First-principles data

Compound, Theory, Mean atomic volume [Å³/atom]
L10 CoPd, r²SCAN, 13.1